Calculated properties

Formula, Case, Theory, Remark, Result
(111) face of bare nickel, "ordered monolayer of the amine C12H27N (R-NH2 → RNH2*, R = dodecyl), 4.81 molecules per square nanometre, with 1 in the computational cell", r²SCAN+rVV10 on rev-vdW-DF2 geometries, not checked against measurements, monolayer formation energy per molecule from the uncoated substrate and the vapor (negative values favorable) -1.81 eV; bare-substrate work function 5.02 eV
"Ge(111), with one H on each top Ge atom", "ordered monolayer of the alkene C14H28 (Ge-H* + R-CH=CH2 → Ge-CH2CH2R*, R = dodecyl), 3.61 molecules per nm², 1 per cell", BEEF-vdW on rev-vdW-DF2 geometries, not checked against measurements, monolayer formation energy per molecule from the uncoated substrate and the vapor (negative values favorable) -1.84 eV
pristine m-ZrO2(-111), "ordered monolayer of the thiol C11H22S (R-SH → RS* + H*, R = undec-10-enyl, H* on a surface anion), 2.25 molecules per square nanometre, with 1 in the computational cell", BEEF-vdW on rev-vdW-DF2 geometries, not checked against measurements, monolayer formation energy per molecule from the uncoated substrate and the vapor (negative values favorable) -1.63 eV
(110) face of bare molybdenum, "ordered monolayer of the carboxylic acid C12H22O2 (R-COOH → RCOO* + ½ H2, R = undec-10-enyl), 3.58 molecules per square nanometre, with 1 in the computational cell", rev-vdW-DF2, "not checked against measurements; a carboxylate has bent over, and binds through its carbon too", monolayer formation energy per molecule from the uncoated substrate and the vapor (negative values favorable) -3.16 eV; energy change per unit area on reaction of the gas with the uncoated surface (negative if energy is released) -11.3 eV/nm²
(100) face of bare copper, "ordered monolayer of the phosphonic acid C6H6F9O3P (R-PO(OH)2 → RPO3H* + ½ H2, R = 1H,1H,2H,2H-perfluorohexyl), 3.16 molecules per square nanometre, with 1 in the computational cell", optB88-vdW on rev-vdW-DF2 geometries, not checked against measurements, monolayer formation energy per molecule from the uncoated substrate and the vapor (negative values favorable) -2.24 eV
clean NiAl(110) surface, "ordered monolayer of the amine C6H7N (R-NH2 → RNH2*, R = phenyl), 4.33 molecules per square nanometre, with 2 in the computational cell", optB88-vdW on rev-vdW-DF2 geometries, not checked against measurements, monolayer formation energy per molecule from the uncoated substrate and the vapor (negative values favorable) -1.05 eV
"bare CoSi2(111), ending in a Si-Co-Si trilayer", "ordered monolayer of the thiol C12H26S (R-SH → RS* + ½ H2, R = dodecyl), 5.47 molecules per square nanometre, with 2 in the computational cell", r²SCAN+rVV10 on rev-vdW-DF2 geometries, not checked against measurements, monolayer formation energy per molecule from the uncoated substrate and the vapor (negative values favorable) -1.56 eV; bare-substrate work function 5.34 eV
bare Au(111), "ordered monolayer of the sulfonic acid C8H18O3S (R-SO3H → RSO3* + ½ H2, R = octyl), 3.43 molecules per nm², 1 per cell", BEEF-vdW on rev-vdW-DF2 geometries, not checked against measurements; without the herringbone reconstruction, monolayer formation energy per molecule from the uncoated substrate and the vapor (negative values favorable) -0.28 eV; bare-substrate work function 5.35 eV
(110) face of bare tantalum, "ordered monolayer of the amine C12H27N (R-NH2 → RNH2*, R = dodecyl), 3.72 molecules per square nanometre, with 2 in the computational cell", optB88-vdW on rev-vdW-DF2 geometries, not checked against measurements, monolayer formation energy per molecule from the uncoated substrate and the vapor (negative values favorable) -2.38 eV
"bare tetragonal SrTiO3(001), TiO2-ended", "ordered monolayer of the thiol C10H5F17S (R-SH → RS* + H*, R = 1H,1H,2H,2H-perfluorodecyl, H* on a surface anion), 3.3 molecules per square nanometre, with 1 in the computational cell", r²SCAN+rVV10 on rev-vdW-DF2 geometries, not checked against measurements, monolayer formation energy per molecule from the uncoated substrate and the vapor (negative values favorable) -1.99 eV
(110) face of bare niobium, "ordered monolayer of the thiol C12H26S (R-SH → RS* + ½ H2, R = dodecyl), 4.34 molecules per square nanometre, with 1 in the computational cell", rev-vdW-DF2, not checked against measurements, monolayer formation energy per molecule from the uncoated substrate and the vapor (negative values favorable) -3.69 eV; energy change per unit area on reaction of the gas with the uncoated surface (negative if energy is released) -16.0 eV/nm²; bare-substrate work function 4.68 eV
clean MgO(100) surface, "ordered monolayer of the sulfonic acid C18H38O3S (R-SO3H → RSO3* + H*, R = octadecyl, H* on a surface anion), 3.79 molecules per square nanometre, with 1 in the computational cell", optB88-vdW on rev-vdW-DF2 geometries, not checked against measurements, monolayer formation energy per molecule from the uncoated substrate and the vapor (negative values favorable) -3.93 eV
bare Pt(111), "ordered monolayer of the alcohol C4H10O (R-OH → RO* + ½ H2, R = butyl), 5 molecules per nm², 1 per cell", rev-vdW-DF2, not checked against measurements, monolayer formation energy per molecule from the uncoated substrate and the vapor (negative values favorable) 0.09 eV; energy change per unit area on reaction of the gas with the uncoated surface (negative if energy is released) 0.4 eV/nm²; bare-substrate work function 5.99 eV
(111) face of bare rhodium, "ordered monolayer of the amine C12H27N (R-NH2 → RNH2*, R = dodecyl), 4.6 molecules per square nanometre, with 2 in the computational cell", BEEF-vdW on rev-vdW-DF2 geometries, not checked against measurements, monolayer formation energy per molecule from the uncoated substrate and the vapor (negative values favorable) -1.36 eV; bare-substrate work function 5.36 eV
"α-Al2O3 (surface orientation (1-102), no adsorbates)", "ordered monolayer of the alcohol C8H18O (R-OH → RO* + H*, R = octyl, H* on a surface anion), 4.11 molecules per square nanometre, with 1 in the computational cell", r²SCAN+rVV10 on rev-vdW-DF2 geometries, not checked against measurements, monolayer formation energy per molecule from the uncoated substrate and the vapor (negative values favorable) -2.56 eV
clean rutile SnO2 (110) surface, "ordered monolayer of the carboxylic acid C12H24O3 (R-COOH → RCOO* + H*, R = 11-hydroxyundecyl, H* on a surface anion), 2.33 molecules per square nanometre, with 1 in the computational cell", BEEF-vdW on rev-vdW-DF2 geometries, not checked against measurements; sensitive to the slab's thickness, monolayer formation energy per molecule from the uncoated substrate and the vapor (negative values favorable) -2.99 eV
"diamond(111) fully terminated by H, one H per top-layer C atom", "ordered monolayer of the alkyne C12H5F17 (C-H* + R-C≡CH → C-CH=CHR*, R = 1H,1H,2H,2H-perfluorodecyl), 2.61 molecules per square nanometre, with 1 in the computational cell", BEEF-vdW on rev-vdW-DF2 geometries, not checked against measurements, monolayer formation energy per molecule from the uncoated substrate and the vapor (negative values favorable) -1.64 eV
(111) face of bare silver, "ordered monolayer of C6H6O (R-OH → RO* + ½ H2, R = phenyl), 3.97 molecules per square nanometre, with 2 in the computational cell", r²SCAN+rVV10 on rev-vdW-DF2 geometries, not checked against measurements, monolayer formation energy per molecule from the uncoated substrate and the vapor (negative values favorable) -0.38 eV; bare-substrate work function 4.55 eV
bare GaN(10-10), "ordered monolayer of the thiol C6HF5S (R-SH → RS* + H*, R = pentafluorophenyl, H* on a surface anion), 3.04 molecules per nm², 1 per cell", optB88-vdW on rev-vdW-DF2 geometries, not checked against measurements, monolayer formation energy per molecule from the uncoated substrate and the vapor (negative values favorable) -3.36 eV
clean Ta-terminated θ-TaN(0001), "ordered monolayer of the carboxylic acid C5H10O2 (R-COOH → RCOO* + ½ H2, R = butyl), 3.84 molecules per square nanometre, with 2 in the computational cell", r²SCAN+rVV10 on rev-vdW-DF2 geometries, "not checked against measurements; the uncoated surface has a lower, rebuilt form; a carboxylate has bent over, and binds through its carbon too", monolayer formation energy per molecule from the uncoated substrate and the vapor (negative values favorable) -3.83 eV
clean RuAl(110) surface, "ordered monolayer of the carboxylic acid C5H10O2 (R-COOH → RCOO* + ½ H2, R = butyl), 3.99 molecules per square nanometre, with 1 in the computational cell", BEEF-vdW on rev-vdW-DF2 geometries, not checked against measurements; r2SCAN+rVV10's magnetism here may be an artefact, monolayer formation energy per molecule from the uncoated substrate and the vapor (negative values favorable) -1.30 eV; bare-substrate work function 4.90 eV
bare TiN(100), "ordered monolayer of the alkyne C8H6 (R-C≡CH → RCC* + ½ H2, R = phenyl), 3.2 molecules per nm², 2 per cell", optB88-vdW on rev-vdW-DF2 geometries, not checked against measurements, monolayer formation energy per molecule from the uncoated substrate and the vapor (negative values favorable) -0.90 eV
"Si(110), with one H on each top Si atom", "ordered monolayer of the alkyne C6H10 (Si-H* + R-C≡CH → Si-CH=CHR*, R = butyl), 4.79 molecules per nm², 2 per cell", optB88-vdW on rev-vdW-DF2 geometries, not checked against measurements, monolayer formation energy per molecule from the uncoated substrate and the vapor (negative values favorable) -2.38 eV
clean rutile TiO2 (110) surface, "ordered monolayer of the amine C12H27N (R-NH2 → RNH2*, R = dodecyl), 2.61 molecules per square nanometre, with 1 in the computational cell", r²SCAN+rVV10 on rev-vdW-DF2 geometries, not checked against measurements; sensitive to the slab's thickness, monolayer formation energy per molecule from the uncoated substrate and the vapor (negative values favorable) -2.43 eV
(0001) face of bare cobalt, "ordered monolayer of the phosphonic acid C12H11O3P (R-PO(OH)2 → RPO3H* + ½ H2, R = biphenyl-4-yl), 4.76 molecules per square nanometre, with 2 in the computational cell", optB88-vdW on rev-vdW-DF2 geometries, not checked against measurements, monolayer formation energy per molecule from the uncoated substrate and the vapor (negative values favorable) -2.58 eV
bare hexagonal La2O3(0001), "ordered monolayer of the sulfonic acid C10H5F17O3S (R-SO3H → RSO3* + H*, R = 1H,1H,2H,2H-perfluorodecyl, H* on a surface anion), 3.74 molecules per nm², 2 per cell", optB88-vdW on rev-vdW-DF2 geometries, not checked against measurements; includes a rearrangement of the surface, monolayer formation energy per molecule from the uncoated substrate and the vapor (negative values favorable) -3.89 eV
adsorbate-free β-phase Ga2O3(010), "ordered monolayer of C6H6O (R-OH → RO* + H*, R = phenyl, H* on a surface anion), 4.37 molecules per square nanometre, with 3 in the computational cell", r²SCAN+rVV10 on rev-vdW-DF2 geometries, "not checked against measurements; the uncoated surface has a lower, rebuilt form", monolayer formation energy per molecule from the uncoated substrate and the vapor (negative values favorable) -2.32 eV
(111) face of bare iridium, "ordered monolayer of the phosphonic acid C12H27O3P (R-PO(OH)2 → RPO3* + H2, R = dodecyl), 3.93 molecules per square nanometre, with 1 in the computational cell", rev-vdW-DF2, not checked against measurements; a thicker slab probably binds a little more strongly, monolayer formation energy per molecule from the uncoated substrate and the vapor (negative values favorable) -1.80 eV; energy change per unit area on reaction of the gas with the uncoated surface (negative if energy is released) -7.1 eV/nm²
(0001) face of bare rhenium, "ordered monolayer of the thiol C12H26S (R-SH → RS* + ½ H2, R = dodecyl), 3.81 molecules per square nanometre, with 1 in the computational cell", rev-vdW-DF2, not checked against measurements, monolayer formation energy per molecule from the uncoated substrate and the vapor (negative values favorable) -3.10 eV; energy change per unit area on reaction of the gas with the uncoated surface (negative if energy is released) -11.8 eV/nm²; bare-substrate work function 5.28 eV
bare Ti(0001), "ordered monolayer of the thiol C4H10S (R-SH → RS* + ½ H2, R = butyl), 4.49 molecules per nm², 1 per cell", optB88-vdW on rev-vdW-DF2 geometries, "not checked against measurements; r2SCAN+rVV10's magnetism here may be an artefact; without spin, though the layer may be magnetic", monolayer formation energy per molecule from the uncoated substrate and the vapor (negative values favorable) -3.10 eV
(0001) face of bare ruthenium, "ordered monolayer of the phosphonic acid C6H6F9O3P (R-PO(OH)2 → RPO3H* + ½ H2, R = 1H,1H,2H,2H-perfluorohexyl), 3.17 molecules per square nanometre, with 2 in the computational cell", r²SCAN+rVV10 on rev-vdW-DF2 geometries, not checked against measurements, monolayer formation energy per molecule from the uncoated substrate and the vapor (negative values favorable) -2.85 eV; bare-substrate work function 5.17 eV
pristine m-HfO2(001), "ordered monolayer of the carboxylic acid C7H5F9O2 (R-COOH → RCOO* + H*, R = 1H,1H,2H,2H-perfluorohexyl, H* on a surface anion), 3.79 molecules per square nanometre, with 1 in the computational cell", r²SCAN+rVV10 on rev-vdW-DF2 geometries, not checked against measurements; the surface may rebuild to a lower form; includes a rearrangement of the surface, monolayer formation energy per molecule from the uncoated substrate and the vapor (negative values favorable) -3.21 eV